gaseous ReI(CO)5 by PBE0-D3(BJ) => r(Re-I) between the central atom and the ligand 2.801 Å, min. d(Re-C) (central atom–ligand) 1.927 Å, max. Re-C bond length (central atom to ligand) 2.001 Å, IAO atomic charge at the Re centre 0.41 e, q_Bader(Re), central atom 1.29 e
a-SiO2 (4.1 OH/nm²), reaction O-H* + AlMe3 → O-AlMe2* + CH4 (AlMe3 = trimethylaluminium) at a full inhibitor layer of (dimethylamino)trimethylsilane (bound by SiMe3(NMe2) + H* → SiC3H9* + C2H7N; 2.8 per nm²), less one molecule per cell,, cell footprint 1.45 nm², gas pressure set to 10 Pa by transition-state theory on r2SCAN+rVV10 (remark: not checked against measurements; one patch of a glass that a learned potential made; the slab has a lower form; with estimated vibrations) => Ea(from adsorbed state, 250 °C) in the Arrhenius rate law 0.62 eV, log10 of the forward prefactor in s⁻¹ at 250 °C, with the adsorbed state as the initial state 13.1, log10 of the surface reaction rate constant relative to the adsorbed state, k in s⁻¹, T = 250 °C 7.1, log10(k_−1/s⁻¹) for the reverse step at 250 °C -11.8, Arrhenius activation energy for product desorption into the gas phase at 250 °C 0.09 eV, log10 of the pre-exponential factor for product desorption in s⁻¹ at 250 °C 12.9
BH2 adsorbed on Ir(111) with an B precoverage of 21.3 nm⁻², surface cell area 1.03 nm² by optB88-vdW//rev-vdW-DF2 (remark: the same calculation in rev-vdW-DF2 missed its lab check on clean surfaces; the search may have missed a lower arrangement of the layer) => formation energy relative to BH3(g) and H2(g) -2.03 eV, shift in adsorption energy vs. the clean surface (positive if weaker) 0.00 eV
atomic Cl adsorbed on N/Ti-terminated TiN(100) by rev-vdW-DF2 => shortest Cl-Ti distance (adsorbate Cl, surface Ti) 2.36 Å
RhO(MeCp) adsorbed on Rh(211) by rev-vdW-DF2 => net QTAIM charge on the adsorbate -0.58 e, ΔWF on adsorption, 1.07 nm² per adsorbate -0.90 eV, maximum harmonic vibrational wavenumber of the adsorbate 3109 cm⁻¹
gaseous Co(MeCp)⁻, quartet, anion of: (methylcyclopentadienyl)cobalt by ωB97X-D3(BJ) => min. Co-C distance (centre to ligand) 2.205 Å, largest Co–C separation between centre and ligand 2.215 Å
molybdenum silicide (Mo3Si) (Pm-3n), W_Mo center by RPBE + defect scattering theory (remark: not checked against measurements; spin-orbit coupling would change it) => residual resistivity per atomic percent in the dilute limit 0.129 μΩ cm per at.%
amorphous mixed oxide of indium, gallium and zinc in the atomic proportions 2:1:1, In atom (bonded to 6 O; 2.89 Å from the defect) at interstitial H (charge -1; as a hydroxyl; nearest metals Ga at 2.5 Å, Ga at 2.6 Å, In at 2.7 Å, In at 2.7 Å and In at 2.8 Å) by LAK on r2SCAN geometries (remark: such values missed their lab check, which had only other elements; a learned potential made the glass; metals trap two of the electrons, and in HSE06 such forms are almost never as stable as charge +1; includes a lasting rearrangement of the glass) => C_Q(¹¹⁵In) 203 MHz